Computed values

orthorhombic Ag11AuSn4 in No. 47, middle impurity pair | r²SCAN | shortest distance between the two Au atoms: 4.196 Å